DFT results

1. Cr$_{6}$AlGe (Pm$\bar{3}$, #200): r2SCAN electrons per atom (filled shells, Cr 3d) 5.1, band centre from the Fermi level (filled shells, Cr 3d) -2.27 eV, electrons per atom (filled shells, Al 3p) 2.5, band centre from the Fermi level (filled shells, Al 3p) -3.22 eV, electrons per atom (filled shells, Ge 4s) 1.3, band centre from the Fermi level (filled shells, Ge 4s) -10.01 eV
2. Cs$_{3}$Rb$_{2}$NpF$_{9}$ (P$\bar{3}$m1, #164): r2SCAN+U electrons per atom (filled shells, Np 5f) 3.7, band centre from the valence band top (filled shells, Np 5f) -0.81 eV, electrons per atom (filled shells, F 2p) 5.7, band centre from the valence band top (filled shells, F 2p) -2.83 eV
3. HfPdAuZn (F$\bar{4}$3m, #216): r2SCAN electrons per atom (filled shells, Hf 5d) 3.2, band centre from the Fermi level (filled shells, Hf 5d) -3.05 eV, electrons per atom (filled shells, Pd 4d) 9.3, band centre from the Fermi level (filled shells, Pd 4d) -3.51 eV, electrons per atom (filled shells, Au 5d) 9.5, band centre from the Fermi level (filled shells, Au 5d) -5.61 eV
4. LaNiCuGa$_{2}$ (P4/nmm, #129): r2SCAN electrons per atom (filled shells, Cu 3d) 9.7, band centre from the Fermi level (filled shells, Cu 3d) -3.17 eV, electrons per atom (filled shells, Ga 4s) 1.2, band centre from the Fermi level (filled shells, Ga 4s) -6.40 eV, electrons per atom (filled shells, Ga 4p) 2.4, band centre from the Fermi level (filled shells, Ga 4p) -2.56 eV